DFT results

1. low-density amorphous InGaZnO₄ (5.24 g/cm³), metal with the most spin at interstitial H (charge 0; with a neutral H atom or a hole on O): r2SCAN (remark: a learned potential made the glass; the isotropic part lacks core polarization; such forms are almost never the stable ones; some sites ionize in HSE06) isotropic ⁶⁷Zn hyperfine coupling (mean over 6 sites where that is Zn) -48.0 MHz, isotropic ⁶⁷Zn hyperfine coupling (lowest of 6 sites where that is Zn) -91.0 MHz, isotropic ⁶⁷Zn hyperfine coupling (highest of 6 sites where that is Zn) -4.0 MHz, scatter (1σ) of the isotropic ⁶⁷Zn hyperfine coupling (over 6 sites where that is Zn) 34 MHz